Calculated properties

formula & space group & method & remark & result & experiment \\
\hline
rock-salt NbC & Fm$\bar{3}$m & HSE06+D3 & without LO-TO splitting & highest phonon wavenumber at q = 0 (without LO–TO splitting) 580 1/cm & zone-centre TO phonon 17 THz, or 567 cm⁻¹ (zone-centre optical mode, TO and LO not distinguished) \\
B2 CsCl & - & r²SCAN0 & - & TO phonon wavenumber at the Brillouin zone centre 96.1 1/cm & zone-centre TO phonon 101 cm⁻¹ (CsCl type) \\
EuIr2Si2 & I4/mmm & vdW-DF-cx & - & formation energy per atom -1.00 eV atom⁻¹ & - \\
antifluorite K$_2$O & - & RPBE & - & calculated smallest direct gap 2.01 eV & - \\